DFT results

formula, space group, functional, m_h* (harmonic average over directions) [m0]
IPbTeTl, "R3m, rhombohedral", rSCAN, 0.369